## PbSnSSe (#160)
DFT-PBE results
formation energy: -0.5 eV/atom

## Pt2Ni3 (C2/m), (100) surface, 7.5 Å film
DFT-PBE results
electron work function: 5.2 eV

## GaAl₃Sb₄(112̄0) surface (#160), 10.9 Å thick layer
BLYP+D3 results
remark: doubtful: it includes the strain energy of another functional's geometry
surface formation energy: 0.7 J m⁻²

## 1T-PtSe₂ (#164), 2D sheet, thickness 1 layer
DFT (LDA) results
electron affinity (EA): 4.5 eV